We ran DFT (r2SCAN) on an O atom (bonded to 2 In and 1 Zn; 3.99 Å from the defect) at an O vacancy (charge +2; the missing O was bonded to 3 In and 1 Zn; nearest metals In at 2.2 Å, In at 2.4 Å, Zn at 2.5 Å, In at 2.5 Å and Zn at 3.1 Å) in glassy InGaZnO₄ (remark: such values missed their lab check; a learned potential made the glass) and found that its quadrupole coupling C_Q of ¹⁷O is 4.27 MHz and its field-gradient asymmetry η is 0.37.